DFT results

Compound & Symmetry & System & Method & Remark & Result \\
\hline
amorphous InGaZnO_x (In/Ga/Zn molar ratio 4/2/3) & - & In atom (bonded to 5 O; to 6 O without the defect; 2.51 Å from the defect) at an O vacancy holding one H (charge +1; as H on metal; the missing O was bonded to 3 In; nearest metals In at 2.0 Å, In at 2.5 Å, Zn at 2.8 Å, In at 2.9 Å and In at 3.3 Å) & DFT (r2SCAN) & not checked against measurements; a learned potential made the glass; without the cell's charged background, about 0.2 eV higher per unit of positive charge; with the core hole its sign may differ & In 1s binding energy shift without final-state effects, relative to the In average in the defect-free film 0.16 eV; In 1s BE shift (initial state only, same atom, defective minus pristine) 0.06 eV \\
corundum (Al2O3) & - & Gd-on-Al substitution, neutral charge state & DFT (PBEsol) & - & on-site force constant of Gd along the softest direction 15.1 eV/Å²; on-site force constant of Gd along the intermediate principal axis 33.4 eV/Å²; on-site spring constant k_max of gadolinium in the direction of greatest stiffness 33.4 eV/Å² \\
zircon-type HfSiO4 & - & Ge-on-Hf substitution, ground-state structure at each charge state q & DD-r²SCAN & the supercell may bias an open shell's anisotropy; not checked against measurements & lowest eigenvalue of the elastic dipole tensor in charge state +1, with the Fermi level at the VBM (positive for lattice expansion) -19.0 eV; intermediate principal value of the elastic dipole tensor (positive = expansive) for charge state +1, Fermi level at the VBM -12.5 eV; maximum eigenvalue of the elastic dipole tensor Pij for q = +1 and EF = E_VBM (positive = expansive) 1.7 eV \\
tantalum nitride TaN & P-6m2 & unsupported Ø 1.07 nm nanowire with [0001] axial orientation, made, 24-atom Ta12N12 repeat unit & RPBE on rescaled r²SCAN geometries & functionals differ widely on its moments; another spin state competes & maximum magnetic moment per atomic site 0.08 μ_B; minimum local magnetic moment (negative if antiparallel to the largest) -0.08 μ_B; net magnetic moment per 24-atom cell (sum of atomic moments) 0.00 μ_B \\
tetragonal (P42/nmc) Hf0.5Zr0.5O2 with Al on 6.25% of the cation sites, Y on 6.25% of the cation sites and compensating vacancies on 3.12% of the O sites & - & stress-free, one quasi-random Hf14Zr14Al2Y2O62 cell & r²SCAN+rVV10 & the tetragonal cell is distorted, and is tetragonal only on average & volume/cation 33.39 Å3 \\
isolated neutral Li–Sr diatomic system & - & positive sign corresponds to δ+ on Sr, lowest electronic state obtained & scalar-relativistic r²SCAN & - & dipole moment at a separation of 0.8 Å 1.92 D; dipole moment at a separation of 0.9 Å 2.73 D; dipole moment at a separation of 1 Å 3.43 D; dipole moment at a separation of 1.1 Å 3.94 D; dipole moment at a separation of 1.2 Å 4.24 D; dipole moment at a separation of 1.3 Å 4.35 D \\
rock salt Al0.75Sc0.25N with Gd on 2.08% of the cation sites & - & stress-free, one quasi-random Al35Sc12GdN48 cell & DFT (LDA) & not checked against measurements & cell parameter a 4.163 Å \\
B–H bond scission in adsorbed BH to give adatoms on fluorine-precovered Ir(211) (14.6 F atoms/nm²) & - & slab cell with a surface area of 1.09 nm² & optB88-vdW//rev-vdW-DF2 & the same calculation in rev-vdW-DF2 missed its lab check on clean surfaces' barriers; the layer rearranges into a higher form than its reference, and a lower one may exist; an adsorbed state may be short-lived; the layer has a lower arrangement that the search missed; the layer rearranges into a lower form than its reference; the products may have a lower form, or attract; the top lies below the separated reactants or products & ETS − E(separately adsorbed products) -0.40 eV \\
V & Im-3m & (001)-oriented single crystal, current in the (001) plane at 90° to [100], completely diffuse boundary scattering at the surfaces & r²SCAN + a Boltzmann size-effect model & not checked against measurements; the mean free path is too short for Boltzmann transport to be reliable & electrical resistivity at T = 295 K for a square cross-section interconnect line with 5 nm width 37.1 uOhm cm; electrical resistivity at T = 295 K for a square cross-section interconnect line with 10 nm width 33.1 uOhm cm; electrical resistivity at T = 295 K for a square cross-section interconnect line with 20 nm width 31.2 uOhm cm \\
*CH3N(C)CH3 → *CH3N(C)CH2 + *H over Ru(0001) & - & - & harmonic transition-state theory on rev-vdW-DF2 & this method missed its lab check on barriers & log₁₀ of the forward rate constant kf (s⁻¹) at 200 °C 5.2; log₁₀ of the forward rate constant kf (s⁻¹) at 300 °C 6.5; log₁₀ of the forward rate constant kf (s⁻¹) at 400 °C 7.4; log10 kb (s⁻¹ per site, unit coverages) at 300 °C 5.7 \\
bond-breaking step that turns adsorbed AlF2I into adsorbed AlFI plus fluorine adatom on Al/Ir-terminated IrAl(110) & - & - & optB88-vdW//rev-vdW-DF2 & the same calculation in rev-vdW-DF2 missed its lab check; a pose with a barely broken bond is lower & barrier height from the adsorbed reactant to the transition state 1.01 eV \\
gaseous Te(tBu)Cl & - & - & PBE0-D3(BJ) & - & dipole moment 2.86 D; HOMO level -6.07 eV; calculated energy difference between the LUMO and the HOMO 4.02 eV; vibrational zero-point energy 321.2 kJ/mol; S°(298 K) 388 J/(mol K); harmonic frequency of the strongest IR band 3030 cm⁻¹ \\
the gas-phase reaction Fe(C5Me5)2 → Fe(C5Me5) + C5Me5 & - & - & a collision-limit estimate on PBE0-D3(BJ) & not checked against measurements; the functionals disagree widely & upper-limit estimate of log10(k∞ / s⁻¹) at T = 200 °C -18.7; upper-limit estimate of log10(k∞ / s⁻¹) at T = 300 °C -11.2; upper-limit estimate of log10(k∞ / s⁻¹) at T = 400 °C -6.0 \\
amorphous InGaZnO_x (In/Ga/Zn molar ratio 1/3/2) & - & Ga atom (bonded to 5 O at 1.83 to 2.00 Å), defect-free quenched configuration #3 & LAK on r²SCAN geometries & such values missed their lab check; a learned potential made the glass & ⁷¹Ga QCC (C_Q) -11.5 MHz \\
gas-phase ion-pair formation e⁻ + SiEt(NMe2)3 → Si(NMe2)3⁺ + C2H5⁻ + e⁻ & - & - & r²SCAN-D4//ωB97X-D3(BJ) & not checked against measurements & thermochemical onset at 0 K 8.79 eV \\
B2H6 adsorbed on α-cristobalite SiO2(101) with 2.4 × 10¹⁴ OSiMe3 and 2.4 × 10¹⁴ OH per cm² & - & adsorbed as the whole molecule, 0.61 per square nanometre & r²SCAN+rVV10 & one of several forms of this termination & total Bader charge summed over the adsorbate atoms, net of nuclear charge 0.01 e; vacuum-level change caused by the adsorbate 0.06 eV \\